First-principles data

According to r2SCAN, Pd4Cu3Ge (I4/mmm, no. 139) has a volume of 13 Å³/atom.

According to r2SCAN, Ni3AuSb8 (R-3, no. 148) has a volume of 22 Å³/atom.

At the r2SCAN+rVV10 level, NaRhTe2 (P-3m1, no. 164) shows a volume of 25 Å³/atom.

At the r2SCAN level, NaLi2Bi3S6 (C2/m, no. 12) shows a volume of 22 Å³/atom.